Q: What does PBE+D3(BJ) give for O substituting for F in rutile MgF2 in P42/mnm (1 in 16) (remark: doubtful: it includes the strain energy of another functional's geometry)?
A: The substitution energy E_sub is 3.73 eV.

Q: What does RPBE give for CsLaNF in R3m?
A: The GH is 21.15 GPa, the isotropic Young's modulus in the Voigt–Reuss–Hill (VRH) scheme is 54.89 GPa, the C11 is 96.19 GPa, the C12 is 39.60 GPa and the C13 is 18.56 GPa.

Task: estimate the MEAM (force field) result for the (001) surface of Pd2Ni3 in C2/m (5.5 Å film).
Answer: surface formation energy 1.72 J m⁻²

Q: What does PBE give for a neutral Ga-on-As antisite (next to 1 Ga and 3 In) in Ga2InAs3 in P3m1 (24 atoms/cell)?
A: The mean outward relaxation of the nearest neighbours around the defect is 0.013 Å and the largest displacement magnitude among host-lattice atoms is 0.079 Å.

Task: estimate the optB88-vdW result for an isolated sheet of NbSe2Br2.
Answer: electron affinity 4.36 eV

Q: What does RPBE give for the (100) surface of HfNi2Si2 in I4/mmm (5.6 Å film)?
A: The work function φ is 4.47 eV.

Q: What does rev-vdW-DF2 give for MoWTe4 in Pmma?
A: The cell volume per atom is 25.4 Å3/atom.

Q: What does LAK give for a neutral Ti-on-Nb antisite (site 1 of 2) in Ti4Nb3Al9 in P4/mmm (32-atom cell, from the pure elements) (remark: doubtful: it includes the strain energy of another functional's geometry)?
A: The formation enthalpy is -0.21 eV.

Task: estimate the LAK result for the (110) surface of NaC in I41/acd (4.8 Å film) (remark: doubtful: it includes the strain energy of another functional's geometry).
Answer: surface formation energy 0.48 J m⁻²

Q: What does PBE0@PBE give for an isolated sheet of Al6Se5S?
A: The electron affinity is 3.36 eV.

Task: estimate the PBE0@PBE result for cotunnite-type CaH2 in Pnma.
Answer: calculated lowest direct bandgap 5.740 eV

Q: What does LDA give for LaSi2NbO8 in I-4m2?
A: The C44 is 59.41 GPa, the νH is 0.341, the polycrystalline P-wave velocity is 7.686 km s⁻¹, the transverse sound velocity vt of the polycrystalline aggregate is 3.773 km s⁻¹ and the Debye temperature from elastic wave velocities is 558.9 K.

Q: What does BLYP give for the NiTiGeSi (100) surface in Pmn21 (5.8 Å slab) (remark: doubtful: it includes the strain energy of another functional's geometry)?
A: The surface formation energy is 0.67 J m⁻².

When NbN (phase not stated) is measured, the work function is 3.92 eV.
Task: estimate the PBEsol result for the (11-20) surface of WC-type NbN in P-6m2 (10.3 Å film).
Answer: work function φ 4.11 eV

Task: estimate the PBEsol result for the Al5As2Sb3 (100) surface in I-4m2 (4.2 Å slab).
Answer: electron affinity 3.87 eV

Q: What does rev-vdW-DF2 give for a Cd dopant on an Al site in Ge2SbAlTe5 in P3m1 (1 of 4 replaced) (remark: doubtful: it includes the strain energy of another functional's geometry)?
A: The substitution energy E_sub is 0.51 eV.

Task: estimate the r2SCAN result for the CdSiNSb (11-20) surface in P3m1 (5.9 Å slab).
Answer: calculated bandgap energy 0.98 eV

Task: estimate the r²SCAN+D3(BJ) result for an isolated sheet of CdZn3Cl8 in R-3m (2-layer stack).
Answer: avg. NN distance rNN 2.481 Å, geometric thickness (center to center of the outermost atoms) 8.681 Å and average interlayer spacing 5.891 Å

Task: estimate the r2SCAN result for the (11-20) surface of Al3NPAs in P3m1 (7.3 Å film).
Answer: avg. NN distance rNN 2.100 Å, film thickness measured between the outermost atomic centers 6.569 Å and min. internuclear distance 1.809 Å

Task: estimate the vdW-DF result for Al substituting for Hg in CdHgTe2 in P3m1 (25% Al).
Answer: calculated HOMO-LUMO energy gap ΔEHL 0.000 eV

Q: What does rev-vdW-DF2 give for an isolated sheet of SnBaPCl in R3m (2-layer stack)?
A: The energy of cleavage is 0.34 J m⁻².

Task: estimate the PBE0 result for GaAlSb2 in P-4m2.
Answer: calculated bandgap energy 1.64 eV

Q: What does PBEsol give for a neutral Sb-on-S antisite in a sheet of GeSb2STe3 (28-atom cell)?
A: The geometric thickness (center to center of the outermost atoms) is 10.76 Å, the mean outward relaxation of the nearest neighbours around the defect is 0.106 Å and the largest displacement magnitude among host-lattice atoms is 0.282 Å.

Q: What does LDA give for WCd2ZnN4 in Pc (remark: doubtful: it includes the strain energy of another functional's geometry)?
A: The enthalpy of formation is -0.47 eV per atom.